1. cubic BaZrO3 in Pm-3m, +0.75% uniaxial strain along [001]: mBJ (remark: doubtful) harmonic average of the effective mass of holes over crystal directions 1.520 mₑ